{"compound": "aqueous cleavage of the Si-N bond of Si(OH)3-NHSiH3 (a cluster model of silicon nitride) by NH2OH (by its O)", "system": "3 further explicit waters, etchant at 1 mol/L, associative path", "method": "PBE0-D3(BJ)/SMD//B3LYP-D4", "remark": "this method missed its lab check", "Gibbs energy of the product complex relative to the separated reactants (25 °C) [kJ/mol]": -2.2}